ZrWVN2 in Cc; vdW-DF-cx (remark: doubtful: it includes the strain energy of another functional's geometry); formation energy: -1.21 eV/atom
trigonal InGaNAs in P3m1, #156; BEEF-vdW; formation energy: 0.04 eV/atom